Relaxed structures from a DFT study of these cases:
- solid Cr(C13H14)(CO)3 (C13H14 has SMILES C=CCC1=C(C)Cc2ccccc21); molecular crystal
- gaseous Cr(C13H14)(CO)3 (C13H14 has SMILES C=CCC1=C(C)Cc2ccccc21)

They can include metastable forms, forms that only their symmetry keeps from distorting, and reference structures, such as a clean host or a free molecule. Many lattices were held, and may come from another functional.

The crystal (Cr(C13H14)(CO)3), relaxed in rev-vdW-DF2 with the lattice free:
{"group": "P2_1/c", "cell": {"a": 8.651, "b": 13.14, "c": 13.374, "beta": 116.12}, "sites": [["C", "4e", 0.0549, 0.7207, 0.1901], ["C", "4e", 0.1143, 0.1889, 0.1017], ["C", "4e", 0.1782, 0.0017, 0.6578], ["C", "4e", 0.2099, 0.0273, 0.2229], ["C", "4e", 0.2173, 0.6676, 0.2639], ["C", "4e", 0.2335, 0.0577, 0.973], ["C", "4e", 0.2513, 0.5016, 0.0741], ["C", "4e", 0.269, 0.5728, 0.2505], ["C", "4e", 0.2872, 0.5292, 0.5417], ["C", "4e", 0.325, 0.0774, 0.5492], ["C", "4e", 0.3415, 0.1454, 0.9984], ["C", "4e", 0.3537, 0.7201, 0.3646], ["C", "4e", 0.41, 0.1784, 0.2717], ["C", "4e", 0.4416, 0.5543, 0.3396], ["C", "4e", 0.4498, 0.531, 0.6373], ["C", "4e", 0.4973, 0.6433, 0.4087], ["Cr", "4e", 0.2979, 0.1036, 0.1466], ["H", "4e", 0.0032, 0.2422, 0.7607], ["H", "4e", 0.0392, 0.1689, 0.3712], ["H", "4e", 0.0396, 0.5165, 0.1163], ["H", "4e", 0.0829, 0.7182, 0.6437], ["H", "4e", 0.1073, 0.0587, 0.9014], ["H", "4e", 0.1893, 0.0797, 0.6913], ["H", "4e", 0.2019, 0.595, 0.5229], ["H", "4e", 0.2422, 0.5754, 0.0333], ["H", "4e", 0.2981, 0.213, 0.9461], ["H", "4e", 0.3067, 0.7382, 0.4273], ["H", "4e", 0.3337, 0.1516, 0.5888], ["H", "4e", 0.3768, 0.0715, 0.4881], ["H", "4e", 0.3919, 0.706, 0.8428], ["H", "4e", 0.4882, 0.5978, 0.6911], ["O", "4e", 0.0052, 0.7441, 0.4281], ["O", "4e", 0.1561, 0.5234, 0.7732], ["O", "4e", 0.4881, 0.2259, 0.3535]]}

A free molecule (16 C, 1 Cr, 14 H and 3 O atoms), relaxed in rev-vdW-DF2:
34
pbc="F F F"
H 0.726 0.939 3.928
H -0.815 1.967 3.735
H -0.217 2.468 1.413
H 2.608 2.863 -0.88
H 1.45 2.895 -2.231
H 2.991 2.046 -2.416
H 2.354 2.161 1.117
H 2.221 0.646 2.025
H 0.216 0.499 -2.868
H 1.739 -0.406 -2.856
H -0.943 -3.319 1.579
H -1.385 -3.934 -0.793
H 0.273 -1.19 2.137
H -0.584 -2.46 -2.667
O -4.138 -1.758 -1.609
O -1.882 1.817 -1.132
O -3.155 -0.346 2.255
C -3.144 -1.465 -1.063
C -1.806 0.705 -0.765
C -2.555 -0.613 1.285
C 0.099 1.571 3.291
C 0.437 1.839 2.029
C 1.54 1.013 -1.215
C 1.337 0.604 0.065
C 2.183 2.266 -1.697
C 1.676 1.32 1.34
C 0.956 0.023 -2.201
C -0.55 -2.694 0.777
C -0.802 -3.041 -0.566
C 0.143 -1.488 1.097
C -0.35 -2.205 -1.632
C 0.615 -0.674 0.049
C 0.348 -1.031 -1.316
Cr -1.586 -1.018 -0.214

A free molecule (16 C, 1 Cr, 14 H and 3 O atoms), relaxed in rev-vdW-DF2:
34
pbc="F F F"
H -0.933 1.936 3.744
H 0.615 0.926 3.968
H -0.29 2.452 1.437
H 2.612 2.894 -0.772
H 1.499 2.929 -2.161
H 3.051 2.089 -2.301
H 2.294 2.18 1.207
H 2.155 0.655 2.098
H 0.301 0.526 -2.853
H 1.832 -0.364 -2.8
H -0.964 -3.335 1.527
H -1.314 -3.943 -0.862
H 0.206 -1.194 2.139
H -0.467 -2.447 -2.699
O -4.035 -1.785 -1.819
O -1.87 1.812 -1.159
O -3.286 -0.447 2.118
C -3.078 -1.486 -1.213
C -1.793 0.696 -0.805
C -2.626 -0.68 1.179
C -0.005 1.552 3.319
C 0.358 1.829 2.066
C 1.567 1.04 -1.156
C 1.324 0.621 0.115
C 2.218 2.3 -1.608
C 1.62 1.329 1.405
C 1.025 0.052 -2.167
C -0.551 -2.7 0.742
C -0.75 -3.044 -0.61
C 0.117 -1.488 1.093
C -0.273 -2.195 -1.655
C 0.615 -0.663 0.067
C 0.399 -1.015 -1.309
Cr -1.573 -1.034 -0.277

A free molecule (16 C, 1 Cr, 14 H and 3 O atoms), relaxed in rev-vdW-DF2:
34
pbc="F F F"
H 3.315 0.979 -2.261
H 3.223 -0.814 -2.759
H 2.411 -1.415 -0.527
H 2.55 -0.378 3.024
H 1.263 -1.55 3.397
H 1.253 0.04 4.173
H 3.149 0.439 1.154
H 2.608 1.643 -0.029
H -1.271 -0.959 2.453
H -1.216 0.704 3.059
H -1.72 1.998 -2.721
H -3.737 1.481 -1.355
H 0.581 1.543 -1.816
H -3.503 0.544 0.967
O -3.959 -2.07 -1.737
O -0.321 -2.851 0.328
O -0.237 -1.375 -3.622
C -2.998 -1.453 -1.473
C -0.799 -1.943 -0.244
C -0.744 -1.029 -2.624
C 3.082 -0.055 -1.988
C 2.645 -0.371 -0.768
C 0.633 0.046 2.116
C 1.028 0.521 0.905
C 1.475 -0.48 3.226
C 2.418 0.621 0.347
C -0.876 0.049 2.234
C -1.602 1.634 -1.7
C -2.744 1.338 -0.928
C -0.295 1.38 -1.188
C -2.615 0.804 0.39
C -0.16 0.879 0.122
C -1.328 0.575 0.899
Cr -1.509 -0.475 -1.056
